Relaxed structures from a DFT study of the reaction Si2H5* → SiH(SiH3)* + H* (decomposition of an adsorbed fragment; the group's H moves to a surface Ge atom that is bonded to its site, and its Si atom bonds to a surface Ge atom that is bonded to its site) at neighbouring atoms of two dimers in one row (Ge-Si2H5 and Ge-H) on otherwise clean Ge(001)-2×1

They can include metastable forms and reference structures, such as a clean host or a free molecule. Learned potentials proposed many of the starting structures, and made any amorphous part.

A slab (Ge112H38Si2), relaxed in r2SCAN+rVV10 with the first 64 atoms held:
152
Lattice="16.001 0 0 0 16.001 0 0 0 27.5" pbc="T T F"
H 2 0.829 6
H 6 0.829 6
H 10.001 0.829 6
H 14.001 0.829 6
H 2 3.171 6
H 6 3.171 6
H 10.001 3.171 6
H 14.001 3.171 6
H 2 4.829 6
H 6 4.829 6
H 10.001 4.829 6
H 14.001 4.829 6
H 2 7.171 6
H 6 7.171 6
H 10.001 7.171 6
H 14.001 7.171 6
H 2 8.83 6
H 6 8.83 6
H 10.001 8.83 6
H 14.001 8.83 6
H 2 11.172 6
H 6 11.172 6
H 10.001 11.172 6
H 14.001 11.172 6
H 2 12.83 6
H 6 12.83 6
H 10.001 12.83 6
H 14.001 12.83 6
H 2 15.172 6
H 6 15.172 6
H 10.001 15.172 6
H 14.001 15.172 6
Ge 2 2 7
Ge 6 2 7
Ge 10.001 2 7
Ge 14.001 2 7
Ge 2 6 7
Ge 6 6 7
Ge 10.001 6 7
Ge 14.001 6 7
Ge 2 10.001 7
Ge 6 10.001 7
Ge 10.001 10.001 7
Ge 14.001 10.001 7
Ge 2 14.001 7
Ge 6 14.001 7
Ge 10.001 14.001 7
Ge 14.001 14.001 7
Ge 0 2 8.414
Ge 4 2 8.414
Ge 8.001 2 8.414
Ge 12.001 2 8.414
Ge 0 6 8.414
Ge 4 6 8.414
Ge 8.001 6 8.414
Ge 12.001 6 8.414
Ge 0 10.001 8.414
Ge 4 10.001 8.414
Ge 8.001 10.001 8.414
Ge 12.001 10.001 8.414
Ge 0 14.001 8.414
Ge 4 14.001 8.414
Ge 8.001 14.001 8.414
Ge 12.001 14.001 8.414
Ge 4.021 0 9.827
Ge 7.943 0.001 9.826
Ge 12.014 0.002 9.823
Ge 15.942 0.001 9.82
Ge 4.056 3.996 9.815
Ge 7.997 4.001 9.829
Ge 12.049 4.003 9.833
Ge 15.991 3.997 9.819
Ge 4.015 8 9.823
Ge 7.947 8.002 9.825
Ge 12.023 8 9.824
Ge 15.942 8 9.82
Ge 4.053 12.006 9.814
Ge 7.994 11.999 9.829
Ge 12.038 11.995 9.833
Ge 15.99 12.004 9.819
Ge 1.971 0.001 11.142
Ge 2.032 4.001 11.143
Ge 1.97 8 11.143
Ge 9.981 8.002 11.148
Ge 2.03 12.003 11.145
Ge 10.025 4.033 11.188
Ge 10.017 11.968 11.193
Ge 9.976 15.998 11.151
Ge 13.975 0.003 11.321
Ge 6.023 3.983 11.304
Ge 14.034 3.989 11.313
Ge 5.976 8.004 11.322
Ge 13.981 7.992 11.328
Ge 6.016 12.028 11.302
Ge 14.026 12.007 11.305
Ge 5.977 15.999 11.337
Ge 2.002 2 12.53
Ge 10.001 2.005 12.544
Ge 2.001 6.001 12.535
Ge 1.997 10 12.532
Ge 2 14.004 12.534
Ge 9.956 13.998 12.532
Ge 10.046 6.05 12.58
Ge 10.003 9.949 12.584
Ge 5.978 5.975 12.746
Ge 5.972 10.032 12.741
Ge 6.001 2.002 12.793
Ge 14.008 1.996 12.786
Ge 14.009 5.973 12.77
Ge 14.02 10.019 12.759
Ge 6.014 14.005 12.802
Ge 14.015 14 12.77
Ge 0.091 1.87 14.126
Ge 8.086 1.856 14.143
Ge 3.912 2.129 14.127
Ge 11.924 2.129 14.129
Ge 3.919 5.866 14.122
Ge 11.94 5.897 14.12
Ge 8.048 6.022 14.083
Ge 0.083 6.126 14.12
Ge 0.084 9.868 14.123
Ge 8.037 10.024 14.069
Ge 11.944 9.986 14.088
Ge 3.915 10.137 14.116
Ge 3.917 13.87 14.124
Ge 11.914 13.948 14.082
Ge 0.087 14.129 14.129
Ge 8.109 14.101 14.132
Ge 10.972 0.031 14.929
Ge 0.988 4.001 14.911
Ge 9.039 3.955 14.948
Ge 3.032 8.001 14.904
Ge 0.984 11.996 14.911
Ge 3.015 15.998 14.913
Ge 8.696 12.029 15.314
Ge 11.955 7.949 15.445
Ge 11.217 11.971 15.374
Ge 8.102 8.028 15.465
Ge 0.623 0 15.741
Ge 3.379 4 15.74
Ge 11.438 4.013 15.723
Ge 0.629 7.996 15.734
Ge 3.376 12.001 15.736
Ge 8.588 15.979 15.746
H 13.239 7.973 16.308
H 8.188 11.988 16.766
Si 10.026 8.041 16.862
H 10.054 9.35 17.584
H 9.005 5.205 17.825
Si 9.767 6.327 18.44
H 11.056 5.804 18.954
H 8.969 6.86 19.576

A slab (Ge112H38Si2), relaxed in r2SCAN+rVV10 with the first 64 atoms held:
152
Lattice="16.001 0 0 0 16.001 0 0 0 27.5" pbc="T T F"
H 2 0.829 6
H 6 0.829 6
H 10.001 0.829 6
H 14.001 0.829 6
H 2 3.171 6
H 6 3.171 6
H 10.001 3.171 6
H 14.001 3.171 6
H 2 4.829 6
H 6 4.829 6
H 10.001 4.829 6
H 14.001 4.829 6
H 2 7.171 6
H 6 7.171 6
H 10.001 7.171 6
H 14.001 7.171 6
H 2 8.83 6
H 6 8.83 6
H 10.001 8.83 6
H 14.001 8.83 6
H 2 11.172 6
H 6 11.172 6
H 10.001 11.172 6
H 14.001 11.172 6
H 2 12.83 6
H 6 12.83 6
H 10.001 12.83 6
H 14.001 12.83 6
H 2 15.172 6
H 6 15.172 6
H 10.001 15.172 6
H 14.001 15.172 6
Ge 2 2 7
Ge 6 2 7
Ge 10.001 2 7
Ge 14.001 2 7
Ge 2 6 7
Ge 6 6 7
Ge 10.001 6 7
Ge 14.001 6 7
Ge 2 10.001 7
Ge 6 10.001 7
Ge 10.001 10.001 7
Ge 14.001 10.001 7
Ge 2 14.001 7
Ge 6 14.001 7
Ge 10.001 14.001 7
Ge 14.001 14.001 7
Ge 0 2 8.414
Ge 4 2 8.414
Ge 8.001 2 8.414
Ge 12.001 2 8.414
Ge 0 6 8.414
Ge 4 6 8.414
Ge 8.001 6 8.414
Ge 12.001 6 8.414
Ge 0 10.001 8.414
Ge 4 10.001 8.414
Ge 8.001 10.001 8.414
Ge 12.001 10.001 8.414
Ge 0 14.001 8.414
Ge 4 14.001 8.414
Ge 8.001 14.001 8.414
Ge 12.001 14.001 8.414
Ge 4.024 0 9.831
Ge 7.952 0.001 9.834
Ge 12.02 0.001 9.823
Ge 15.937 0 9.825
Ge 4.054 3.995 9.813
Ge 7.981 4.007 9.831
Ge 12.049 4.005 9.832
Ge 15.991 3.996 9.816
Ge 4.014 8.001 9.82
Ge 7.948 8.001 9.829
Ge 12.024 8 9.822
Ge 15.945 8.001 9.817
Ge 4.055 12.004 9.815
Ge 7.982 11.995 9.832
Ge 12.049 11.994 9.834
Ge 15.989 12.005 9.819
Ge 9.994 0 11.149
Ge 2.029 3.995 11.141
Ge 1.971 8.001 11.143
Ge 2.029 12.006 11.142
Ge 1.969 15.999 11.141
Ge 10.021 3.978 11.174
Ge 9.992 8.005 11.158
Ge 10.018 12.02 11.175
Ge 5.981 0 11.342
Ge 6.009 3.97 11.313
Ge 14.033 3.974 11.306
Ge 5.973 8.004 11.32
Ge 13.979 8.004 11.319
Ge 6.012 12.027 11.316
Ge 14.03 12.024 11.312
Ge 13.969 15.999 11.329
Ge 1.994 1.997 12.533
Ge 9.96 1.986 12.549
Ge 1.993 5.998 12.526
Ge 1.995 10.003 12.527
Ge 1.995 14.002 12.538
Ge 9.968 14.017 12.548
Ge 9.977 6.03 12.551
Ge 9.994 9.971 12.558
Ge 5.957 5.981 12.737
Ge 14.017 5.975 12.736
Ge 6.019 1.994 12.813
Ge 13.974 1.993 12.794
Ge 5.969 10.02 12.752
Ge 14.009 10.025 12.752
Ge 6.021 14.007 12.811
Ge 13.971 14.006 12.798
Ge 0.07 1.864 14.119
Ge 8.11 1.913 14.144
Ge 3.912 2.126 14.121
Ge 11.883 2.118 14.129
Ge 11.941 5.834 14.065
Ge 3.903 5.861 14.122
Ge 8.03 5.901 14.062
Ge 0.076 6.118 14.109
Ge 0.077 9.883 14.11
Ge 3.905 10.141 14.126
Ge 8.05 10.105 14.078
Ge 11.932 10.199 14.092
Ge 3.917 13.874 14.124
Ge 11.88 13.878 14.138
Ge 0.068 14.134 14.122
Ge 8.116 14.09 14.135
Ge 3.008 -0.001 14.911
Ge 10.954 -0.001 14.902
Ge 0.975 3.989 14.904
Ge 3.013 8.001 14.894
Ge 0.976 12.01 14.909
Ge 11.641 8.008 15.082
Ge 8.379 7.996 15.238
Ge 8.787 3.951 15.338
Ge 8.801 12.066 15.347
Ge 0.614 -0.001 15.735
Ge 8.582 -0.001 15.712
Ge 3.366 3.992 15.736
Ge 11.329 4.012 15.673
Ge 0.61 7.999 15.714
Ge 3.368 12.01 15.741
Ge 11.347 12.009 15.735
H 8.13 4.031 16.732
H 8.084 12.009 16.713
Si 10.071 7.836 16.859
H 10.133 6.428 17.353
H 9.62 10.701 18.191
Si 10.167 9.392 18.606
H 11.567 9.538 19.071
H 9.342 8.831 19.706

A slab (Ge112H38Si2), relaxed in r2SCAN+rVV10 with the first 64 atoms held:
152
Lattice="16.001 0 0 0 16.001 0 0 0 27.5" pbc="T T F"
H 2 0.829 6
H 6 0.829 6
H 10.001 0.829 6
H 14.001 0.829 6
H 2 3.171 6
H 6 3.171 6
H 10.001 3.171 6
H 14.001 3.171 6
H 2 4.829 6
H 6 4.829 6
H 10.001 4.829 6
H 14.001 4.829 6
H 2 7.171 6
H 6 7.171 6
H 10.001 7.171 6
H 14.001 7.171 6
H 2 8.83 6
H 6 8.83 6
H 10.001 8.83 6
H 14.001 8.83 6
H 2 11.172 6
H 6 11.172 6
H 10.001 11.172 6
H 14.001 11.172 6
H 2 12.83 6
H 6 12.83 6
H 10.001 12.83 6
H 14.001 12.83 6
H 2 15.172 6
H 6 15.172 6
H 10.001 15.172 6
H 14.001 15.172 6
Ge 2 2 7
Ge 6 2 7
Ge 10.001 2 7
Ge 14.001 2 7
Ge 2 6 7
Ge 6 6 7
Ge 10.001 6 7
Ge 14.001 6 7
Ge 2 10.001 7
Ge 6 10.001 7
Ge 10.001 10.001 7
Ge 14.001 10.001 7
Ge 2 14.001 7
Ge 6 14.001 7
Ge 10.001 14.001 7
Ge 14.001 14.001 7
Ge 0 2 8.414
Ge 4 2 8.414
Ge 8.001 2 8.414
Ge 12.001 2 8.414
Ge 0 6 8.414
Ge 4 6 8.414
Ge 8.001 6 8.414
Ge 12.001 6 8.414
Ge 0 10.001 8.414
Ge 4 10.001 8.414
Ge 8.001 10.001 8.414
Ge 12.001 10.001 8.414
Ge 0 14.001 8.414
Ge 4 14.001 8.414
Ge 8.001 14.001 8.414
Ge 12.001 14.001 8.414
Ge 4.03 0.006 9.836
Ge 7.953 -0.001 9.844
Ge 11.994 0.009 9.842
Ge 15.942 0.005 9.819
Ge 4.057 3.991 9.814
Ge 7.992 3.991 9.823
Ge 12.073 3.984 9.813
Ge 15.984 3.998 9.823
Ge 4.017 8.007 9.815
Ge 7.963 8.01 9.826
Ge 12.049 8.017 9.801
Ge 15.956 8.001 9.814
Ge 4.057 11.997 9.831
Ge 7.957 11.999 9.818
Ge 12.021 11.992 9.839
Ge 15.979 12 9.825
Ge 1.971 0 11.14
Ge 10.049 3.944 11.124
Ge 2.029 3.993 11.135
Ge 1.977 7.995 11.141
Ge 10.029 8.01 11.116
Ge 2.021 11.997 11.15
Ge 9.969 0.038 11.221
Ge 9.97 11.969 11.169
Ge 13.97 0.032 11.316
Ge 6.018 3.975 11.308
Ge 14.03 4.006 11.328
Ge 5.975 8.012 11.305
Ge 13.995 7.985 11.31
Ge 14.004 11.998 11.32
Ge 5.989 0.025 11.361
Ge 6.021 12 11.353
Ge 10.122 5.98 12.382
Ge 1.986 1.997 12.531
Ge 2.009 5.99 12.521
Ge 1.991 9.992 12.534
Ge 1.992 14.002 12.532
Ge 9.912 13.973 12.536
Ge 9.91 9.972 12.573
Ge 9.917 2.036 12.663
Ge 5.989 5.995 12.705
Ge 14.034 14.019 12.747
Ge 13.976 2.016 12.807
Ge 13.994 6.003 12.788
Ge 5.984 9.978 12.814
Ge 14.024 9.991 12.763
Ge 5.987 14.014 12.804
Ge 6.027 2.027 12.855
Ge 8.182 5.983 13.768
Ge 0.075 1.877 14.126
Ge 3.901 2.139 14.123
Ge 3.929 5.863 14.094
Ge 11.885 5.885 14.072
Ge 0.09 6.128 14.109
Ge 0.086 9.855 14.139
Ge 11.912 9.931 14.059
Ge 3.894 10.124 14.133
Ge 3.897 13.881 14.131
Ge 0.085 14.138 14.134
Ge 8.064 14.145 14.149
Ge 11.938 14.114 14.066
Ge 11.909 2.26 14.185
Ge 8.043 9.889 14.222
Ge 8.065 2.056 14.325
Ge 3.002 0.014 14.92
Ge 10.902 0.178 14.933
Ge 0.986 4.005 14.909
Ge 3.024 7.98 14.915
Ge 0.971 11.997 14.91
Ge 11.081 12.034 14.935
Ge 11.229 7.912 15.283
Ge 8.602 12.034 15.315
Ge 8.82 4.258 15.385
Ge 8.739 7.749 15.37
Ge 0.609 0.012 15.747
Ge 3.379 4.013 15.725
Ge 0.626 7.975 15.748
Ge 3.359 12.004 15.738
Ge 8.554 0.023 15.771
Ge 11.378 4.127 15.785
H 5.131 6.812 16.727
H 11.793 7.975 16.714
H 8.393 12.048 16.84
Si 8.192 6.002 17.028
Si 6.032 6.39 17.837
H 9.093 6.046 18.223
H 5.441 5.212 18.518
H 6.113 7.518 18.804

A slab (Ge112H40Si2), relaxed in r2SCAN+rVV10 with the first 64 atoms held:
154
Lattice="16.001 0 0 0 16.001 0 0 0 27.5" pbc="T T F"
H 2 0.829 6
H 6 0.829 6
H 10.001 0.829 6
H 14.001 0.829 6
H 2 3.171 6
H 6 3.171 6
H 10.001 3.171 6
H 14.001 3.171 6
H 2 4.829 6
H 6 4.829 6
H 10.001 4.829 6
H 14.001 4.829 6
H 2 7.171 6
H 6 7.171 6
H 10.001 7.171 6
H 14.001 7.171 6
H 2 8.83 6
H 6 8.83 6
H 10.001 8.83 6
H 14.001 8.83 6
H 2 11.172 6
H 6 11.172 6
H 10.001 11.172 6
H 14.001 11.172 6
H 2 12.83 6
H 6 12.83 6
H 10.001 12.83 6
H 14.001 12.83 6
H 2 15.172 6
H 6 15.172 6
H 10.001 15.172 6
H 14.001 15.172 6
Ge 2 2 7
Ge 6 2 7
Ge 10.001 2 7
Ge 14.001 2 7
Ge 2 6 7
Ge 6 6 7
Ge 10.001 6 7
Ge 14.001 6 7
Ge 2 10.001 7
Ge 6 10.001 7
Ge 10.001 10.001 7
Ge 14.001 10.001 7
Ge 2 14.001 7
Ge 6 14.001 7
Ge 10.001 14.001 7
Ge 14.001 14.001 7
Ge 0 2 8.414
Ge 4 2 8.414
Ge 8.001 2 8.414
Ge 12.001 2 8.414
Ge 0 6 8.414
Ge 4 6 8.414
Ge 8.001 6 8.414
Ge 12.001 6 8.414
Ge 0 10.001 8.414
Ge 4 10.001 8.414
Ge 8.001 10.001 8.414
Ge 12.001 10.001 8.414
Ge 0 14.001 8.414
Ge 4 14.001 8.414
Ge 8.001 14.001 8.414
Ge 12.001 14.001 8.414
Ge 4.029 0.003 9.839
Ge 7.947 0.003 9.836
Ge 11.993 0.008 9.837
Ge 15.938 0.001 9.823
Ge 4.055 3.991 9.813
Ge 7.983 3.994 9.813
Ge 12.069 3.986 9.805
Ge 15.988 3.996 9.821
Ge 4.017 8.008 9.818
Ge 7.959 8.006 9.817
Ge 12.043 8.015 9.801
Ge 15.953 8.004 9.817
Ge 4.065 11.997 9.834
Ge 7.978 12 9.829
Ge 12.023 11.992 9.843
Ge 15.977 12 9.832
Ge 2.029 3.993 11.139
Ge 10.039 3.962 11.106
Ge 1.976 8.001 11.143
Ge 10.013 8.042 11.104
Ge 2.027 11.998 11.149
Ge 1.969 15.995 11.143
Ge 9.959 0.024 11.196
Ge 9.988 11.978 11.194
Ge 13.964 0.004 11.323
Ge 6.018 3.975 11.307
Ge 14.026 3.998 11.316
Ge 5.98 8.023 11.305
Ge 13.99 8.01 11.313
Ge 14.004 11.995 11.333
Ge 5.992 0.009 11.364
Ge 6.034 11.999 11.354
Ge 10.105 6.003 12.354
Ge 1.988 1.995 12.53
Ge 2.015 5.994 12.52
Ge 1.995 9.996 12.539
Ge 1.995 14 12.54
Ge 9.949 14.005 12.538
Ge 9.921 2.036 12.597
Ge 9.955 9.964 12.582
Ge 5.984 6.002 12.698
Ge 6.02 2.018 12.843
Ge 13.998 2.004 12.788
Ge 14.037 6.003 12.756
Ge 6.01 9.985 12.826
Ge 13.993 9.996 12.799
Ge 6.014 14.003 12.821
Ge 14.001 14.005 12.783
Ge 8.178 6.002 13.763
Ge 11.912 6.007 13.994
Ge 0.081 1.866 14.134
Ge 3.9 2.128 14.123
Ge 11.891 2.063 14.115
Ge 3.931 5.867 14.099
Ge 0.104 6.128 14.115
Ge 0.083 9.86 14.138
Ge 11.871 9.99 14.093
Ge 3.909 10.128 14.134
Ge 3.911 13.871 14.135
Ge 11.89 13.97 14.088
Ge 0.08 14.125 14.136
Ge 8.087 9.927 14.218
Ge 8.111 14.091 14.154
Ge 8.084 1.992 14.276
Ge 3.007 -0.001 14.921
Ge 0.99 3.998 14.907
Ge 3.028 7.989 14.914
Ge 0.98 11.993 14.92
Ge 10.9 0.016 14.983
Ge 11.193 4.088 15.315
Ge 11.254 7.953 15.301
Ge 8.691 4.225 15.361
Ge 8.765 7.762 15.361
Ge 8.708 12.021 15.367
Ge 11.205 11.985 15.355
Ge 3.383 4.007 15.723
Ge 0.632 7.984 15.747
Ge 3.369 11.999 15.746
Ge 0.614 15.997 15.749
Ge 8.539 15.997 15.775
H 11.781 4.117 16.738
H 11.813 7.894 16.734
H 5.171 6.708 16.771
H 8.243 12.039 16.834
H 11.781 12.014 16.781
Si 8.252 6.008 17.02
Si 6.092 6.302 17.867
H 9.186 5.985 18.187
H 5.557 5.089 18.534
H 6.152 7.415 18.852

A slab (Ge112H38Si2), relaxed in r2SCAN+rVV10 with the first 64 atoms held:
152
Lattice="16.001 0 0 0 16.001 0 0 0 27.5" pbc="T T F"
H 2 0.829 6
H 6 0.829 6
H 10.001 0.829 6
H 14.001 0.829 6
H 2 3.171 6
H 6 3.171 6
H 10.001 3.171 6
H 14.001 3.171 6
H 2 4.829 6
H 6 4.829 6
H 10.001 4.829 6
H 14.001 4.829 6
H 2 7.171 6
H 6 7.171 6
H 10.001 7.171 6
H 14.001 7.171 6
H 2 8.83 6
H 6 8.83 6
H 10.001 8.83 6
H 14.001 8.83 6
H 2 11.172 6
H 6 11.172 6
H 10.001 11.172 6
H 14.001 11.172 6
H 2 12.83 6
H 6 12.83 6
H 10.001 12.83 6
H 14.001 12.83 6
H 2 15.172 6
H 6 15.172 6
H 10.001 15.172 6
H 14.001 15.172 6
Ge 2 2 7
Ge 6 2 7
Ge 10.001 2 7
Ge 14.001 2 7
Ge 2 6 7
Ge 6 6 7
Ge 10.001 6 7
Ge 14.001 6 7
Ge 2 10.001 7
Ge 6 10.001 7
Ge 10.001 10.001 7
Ge 14.001 10.001 7
Ge 2 14.001 7
Ge 6 14.001 7
Ge 10.001 14.001 7
Ge 14.001 14.001 7
Ge 0 2 8.414
Ge 4 2 8.414
Ge 8.001 2 8.414
Ge 12.001 2 8.414
Ge 0 6 8.414
Ge 4 6 8.414
Ge 8.001 6 8.414
Ge 12.001 6 8.414
Ge 0 10.001 8.414
Ge 4 10.001 8.414
Ge 8.001 10.001 8.414
Ge 12.001 10.001 8.414
Ge 0 14.001 8.414
Ge 4 14.001 8.414
Ge 8.001 14.001 8.414
Ge 12.001 14.001 8.414
Ge 4.029 0.003 9.837
Ge 7.949 0.004 9.837
Ge 11.99 0.009 9.841
Ge 15.939 0.001 9.821
Ge 4.055 3.991 9.813
Ge 7.983 3.994 9.815
Ge 12.069 3.985 9.806
Ge 15.988 3.996 9.819
Ge 4.015 8.009 9.814
Ge 7.96 8.006 9.819
Ge 12.04 8.015 9.803
Ge 15.953 8.004 9.815
Ge 4.066 11.997 9.834
Ge 7.979 12 9.83
Ge 12.024 11.993 9.844
Ge 15.978 12 9.831
Ge 2.028 3.993 11.137
Ge 10.04 3.958 11.109
Ge 1.976 8.001 11.141
Ge 10.014 8.046 11.115
Ge 2.028 11.999 11.148
Ge 1.97 15.996 11.14
Ge 9.959 0.028 11.208
Ge 9.99 11.983 11.197
Ge 13.965 0.002 11.319
Ge 6.016 3.974 11.307
Ge 14.028 3.997 11.315
Ge 5.975 8.024 11.299
Ge 13.99 8.008 11.31
Ge 14.006 11.994 11.331
Ge 5.99 0.01 11.36
Ge 6.035 11.999 11.356
Ge 10.1 5.996 12.358
Ge 1.989 1.995 12.528
Ge 2.013 5.995 12.518
Ge 1.995 9.997 12.537
Ge 1.995 14.001 12.538
Ge 9.912 2.048 12.617
Ge 9.947 9.978 12.593
Ge 9.94 14.002 12.554
Ge 5.976 6.005 12.691
Ge 6.018 2.016 12.843
Ge 14.004 2.001 12.783
Ge 14.037 6.001 12.754
Ge 6.007 9.981 12.823
Ge 13.996 9.995 12.795
Ge 6.011 14.006 12.819
Ge 14.005 14.004 12.78
Ge 8.166 6.006 13.76
Ge 11.921 5.988 14.002
Ge 0.082 1.863 14.132
Ge 3.899 2.127 14.121
Ge 11.908 2.063 14.121
Ge 3.929 5.866 14.096
Ge 0.104 6.125 14.112
Ge 0.083 9.857 14.136
Ge 11.883 9.993 14.098
Ge 3.908 10.126 14.132
Ge 3.91 13.87 14.133
Ge 11.903 13.95 14.097
Ge 0.081 14.125 14.133
Ge 8.076 9.924 14.226
Ge 8.097 14.101 14.163
Ge 8.07 1.988 14.288
Ge 0.988 3.996 14.906
Ge 3.027 7.988 14.913
Ge 0.978 11.991 14.916
Ge 3.006 15.999 14.919
Ge 10.919 0.007 14.963
Ge 11.197 4.074 15.346
Ge 11.257 7.947 15.288
Ge 8.67 4.227 15.359
Ge 8.766 7.76 15.36
Ge 8.692 12.023 15.369
Ge 11.21 11.978 15.391
Ge 3.382 4.006 15.72
Ge 0.631 7.981 15.745
Ge 3.368 11.998 15.743
Ge 0.613 15.995 15.748
Ge 8.555 15.998 15.782
H 11.812 7.896 16.723
H 5.161 6.727 16.771
H 8.208 12.04 16.83
Si 8.242 6.011 17.018
Si 6.083 6.318 17.866
H 9.176 5.985 18.186
H 5.546 5.106 18.532
H 6.149 7.43 18.85
